DFT results

Q: What does HSE06+D3(BJ) give for an O DB (two Hf backbonds) + H near the a-HfO2/ML-WSe2 interface (1.0 Å into the amorphous HfO2 from interface 2) (remark: one site in one model; shallow levels aren't counted; a lower structure may be missing)?
A: The thermodynamically stable charge state over the entire 1L-WSe2 band gap is 0.00 e.

Q: What does HISS give for an O DB (two Al backbonds) + H near the a-Al2O3/ML-WSe2 interface (1.5 Å into the amorphous Al2O3 from interface 1) (remark: one site in one model; shallow levels aren't counted; a lower structure may be missing)?
A: The thermodynamically stable charge state over the entire 1L-WSe2 band gap is 0.00 e.